DFT results

1. CuCoMn₄S₈ in No. 216: r2SCAN volume per atom 17 Å³/atom
2. Sc₂Fe₅SiB₂ in No. 55: r2SCAN volume per atom 11 Å³/atom
3. Co₂P₃O₁₀ in No. 15: r²SCAN+U volume per atom 15 Å³/atom
4. NaPuSn₂Cl₈ in No. 2: r²SCAN+U volume per atom 30 Å³/atom